First-principles data

Q: What does MS-B86bl give for the (001) surface of MgTiZn [P4/nmm] (10.3 Å film)?
A: The average DOS within approximately ±0.2 eV of the Fermi level is 0.475 states/eV per atom.

Q: What does HISS give for CrB-type GaSc(100) surface (11.9 Å thick layer)?
A: The average DOS within approximately ±0.2 eV of the Fermi level is 0.735 states/eV per atom.